Simulation summary

Ga₃₂In₄N₃₆ doped with cadmium
functional: VASP (HSE06 on PBE+U geometries)
luminescence energy: 1.93 eV
radiative electron capture coefficient: 0.431 10⁻¹³ cm³/s

Hg in Al9Ga27N36
functional: VASP (PBE+U)
luminescence energy: 2.44 eV
radiative electron capture coefficient: 0.361 10⁻¹³ cm³/s